Calculated properties

Calculations on InZnAg2 in R3m with PET-MAD-S 1.6 (machine-learned potential) yield a G_VRH of 15.83 GPa, an E_Hill of 43.70 GPa, an elastic stiffness coefficient c11 of 100.8 GPa, an elastic stiffness coefficient c12 of 60.61 GPa, an elastic stiffness coefficient c13 of 44.89 GPa and an elastic stiffness coefficient c33 of 66.35 GPa.

Calculations on Au4Rb4SeS3 in Imm2 with PET-OMAD-S (machine-learned potential) yield a G_VRH of 6.76 GPa, an E_Hill of 17.61 GPa, a Γ-point frequency of the computational cell's topmost phonon branch of 331.4 cm-1, a mixing energy relative to RbAuS and RbAuSe in the Cmcm structure of 1.062 meV atom⁻¹, a polycrystalline Poisson's ratio ν (Hill average) of 0.303 and a speed of sound (longitudinal, polycrystalline) of 1.993 km s⁻¹.

With EAM (force field), we obtain for AgPdZr4 in Cmmm (remark: doubtful: it relaxed to a cell whose proportions differ from the given one's by over 8%) a G_VRH of 25.44 GPa, an E_Hill of 71.33 GPa, a polycrystalline Poisson's ratio ν (Hill average) of 0.402, a speed of sound (longitudinal, polycrystalline) of 4.529 km s⁻¹, a vt (polycrystal) of 1.833 km s⁻¹ and a ΘD (elastic) of 223.4 K.

With Stillinger-Weber (force field), we obtain for HgCd3SSe2Te in Cm a G_VRH of 26.59 GPa, an E_Hill of 68.23 GPa, a Γ-point frequency of the computational cell's topmost phonon branch of 343.1 cm-1, a mixing energy relative to Cd4SSe2Te and Hg4SSe2Te in the I-42m structure of -0.338 meV atom⁻¹, a polycrystalline Poisson's ratio ν (Hill average) of 0.283 and a speed of sound (longitudinal, polycrystalline) of 3.751 km s⁻¹.

Calculations on Co2NbZr2 in Immm with MACE-MPA-0 (machine-learned potential) yield a G_VRH of 44.58 GPa, an E_Hill of 122.1 GPa, a polycrystalline Poisson's ratio ν (Hill average) of 0.370, a speed of sound (longitudinal, polycrystalline) of 5.314 km s⁻¹, a vt (polycrystal) of 2.416 km s⁻¹ and a ΘD (elastic) of 314.8 K.

With PET-OMAD-S (machine-learned potential), we obtain for Ti2Ge3C5 in R3m a G_VRH of 82.62 GPa, an E_Hill of 213.1 GPa, an elastic stiffness coefficient c11 of 305.1 GPa, an elastic stiffness coefficient c12 of 98.68 GPa, an elastic stiffness coefficient c13 of 104.5 GPa and an elastic stiffness coefficient c33 of 294.4 GPa.

With DFT-PBEsol, we obtain for AlInBSb3 in Pmn21 a G_VRH of 32.18 GPa, an E_Hill of 81.24 GPa, a polycrystalline Poisson's ratio ν (Hill average) of 0.262, an empirically predicted hardness HV of 4.859 GPa, a speed of sound (longitudinal, polycrystalline) of 4.295 km s⁻¹ and a vt (polycrystal) of 2.438 km s⁻¹.

Calculations on AlIn4PAs4 in I-4m2 with PET-OMAD-S (machine-learned potential) yield a G_VRH of 27.70 GPa, an E_Hill of 71.69 GPa, an elastic stiffness coefficient c11 of 101.3 GPa, an elastic stiffness coefficient c12 of 27.14 GPa, an elastic stiffness coefficient c13 of 46.16 GPa and an elastic stiffness coefficient c33 of 81.16 GPa.

Calculations on Cu2AgPt in Cmmm with PET-OMat-S (machine-learned potential) yield a G_VRH of 48.30 GPa, an E_Hill of 131.1 GPa, a polycrystalline Poisson's ratio ν (Hill average) of 0.357, a speed of sound (longitudinal, polycrystalline) of 4.146 km s⁻¹, a vt (polycrystal) of 1.956 km s⁻¹ and a ΘD (elastic) of 271.0 K.

With SevenNet-0 (machine-learned potential), we obtain for InCu2Pt in I-4m2 a G_VRH of 25.76 GPa, an E_Hill of 72.63 GPa, an elastic stiffness coefficient c11 of 160.8 GPa, an elastic stiffness coefficient c12 of 119.8 GPa, an elastic stiffness coefficient c13 of 122.7 GPa and an elastic stiffness coefficient c33 of 158.5 GPa.

Calculations on TiNa3F7 in R3m with DFT (r2SCAN) yield a G_VRH of 10.15 GPa, an E_Hill of 28.28 GPa, an elastic stiffness coefficient c11 of 48.61 GPa, an elastic stiffness coefficient c12 of 38.18 GPa, an elastic stiffness coefficient c13 of 35.01 GPa and an elastic stiffness coefficient c33 of 99.33 GPa.

Calculations on barium indate in C2/m with DFT-PBEsol yield a G_VRH of 37.27 GPa, an E_Hill of 96.46 GPa, a polycrystalline Poisson's ratio ν (Hill average) of 0.294, a speed of sound (longitudinal, polycrystalline) of 4.473 km s⁻¹ and a vt (polycrystal) of 2.415 km s⁻¹.

With DFT-PBEsol, we obtain for Ga2Al2InCuO8 in Imm2 a G_VRH of 62.60 GPa, an E_Hill of 168.2 GPa, a Γ-point frequency of the computational cell's topmost phonon branch of 731.6 cm-1, a mixing energy relative to CuInAl4O8 and CuInGa4O8 in the F-43m structure of 3.653 meV atom⁻¹, a polycrystalline Poisson's ratio ν (Hill average) of 0.344 and a speed of sound (longitudinal, polycrystalline) of 6.785 km s⁻¹.

With DFT (r2SCAN), we obtain for Al4GaN5 in I4/m a G_VRH of 221.0 GPa, an E_Hill of 521.9 GPa, an elastic stiffness coefficient c11 of 511.6 GPa, an elastic stiffness coefficient c12 of 119.0 GPa and an elastic stiffness coefficient c13 of 184.5 GPa.

Calculations on CrCs2F5 in P4/mmm with DFT-PBEsol yield a G_VRH of 14.94 GPa, an E_Hill of 37.68 GPa, a Γ-point frequency of the computational cell's topmost phonon branch of 560.5 cm-1, a maximum spin magnetic moment on a single atom of 2.467 Bohr magnetons, a polycrystalline Poisson's ratio ν (Hill average) of 0.261 and a speed of sound (longitudinal, polycrystalline) of 3.365 km s⁻¹.

Calculations on In6N5As in P31m with DFT-PBEsol yield a G_VRH of 45.12 GPa, an E_Hill of 119.7 GPa, an elastic stiffness coefficient c11 of 178.4 GPa, an elastic stiffness coefficient c12 of 88.25 GPa, an elastic stiffness coefficient c13 of 75.53 GPa and an elastic stiffness coefficient c33 of 199.7 GPa.